Simulation summary

a-InGaZnO4 obtained at a quenching rate of 270 K ps⁻¹, In atom (with a share of the trapped electrons; neighbours O at 2.12, 2.23, 2.38 and 2.51 Å; nearest metal Zn at 2.80 Å; 2.46 Å from the defect) at interstitial H (charge -1; as a hydroxyl; nearest metals Ga at 2.4 Å, In at 2.5 Å, Zn at 2.6 Å, In at 2.7 Å and Zn at 2.7 Å) / LAK ΔSCF on r²SCAN geometries (remark: not checked against measurements; a learned potential made the glass; it may ionize in a larger cell; metals trap two of the electrons, and in HSE06 such forms are almost never as stable as charge +1; includes a lasting rearrangement of the glass; without the cell's charged background, about 0.2 eV higher per unit of positive charge) / In 3d core-level binding energy shift relative to the In average in the defect-free film -0.63 eV